Simulation summary

We ran r2SCAN on In8S (space group I4/mmm) and found that its formation energy is -0.06 eV per atom.

When intermetallic Sr3In11 (space group Immm) is calculated with r2SCAN, the formation energy is -0.42 eV per atom.

When intermetallic NaAg4Ga2 (space group P42/mnm) is calculated with r2SCAN, the formation energy is -0.04 eV per atom.

When LiN (lithium nitride) (space group Immm) is calculated with r2SCAN, the formation energy is -0.39 eV per atom.

We ran r2SCAN on intermetallic Sr3Mg6In5 (space group Immm) and found that its formation energy is -0.36 eV per atom.

When Ca4HfN4 (calcium hafnium nitride) (space group P-1) is calculated with r2SCAN, the formation energy is -1.35 eV per atom.

When YRe2SiC (space group Pnma) is calculated with r2SCAN, the formation energy is -0.57 eV per atom.

When intermetallic Ti2Re (space group P-3m1) is calculated with r2SCAN, the formation energy is -0.34 eV per atom.

When Ac3Bi2Te (actinium bismuth telluride) (space group Immm) is calculated with r2SCAN+rVV10, the formation energy is -1.48 eV per atom.

When Tl2HfTe3 (thallium hafnium telluride) (space group P21/m) is calculated with r2SCAN, the formation energy is -0.69 eV per atom.

When elpasolite K2NaCrF6 is calculated with r2SCAN+U, the formation energy is -3.15 eV per atom.

When intermetallic Mn2Pt5Ga (space group Cmmm) is calculated with r2SCAN, the formation energy is -0.66 eV per atom.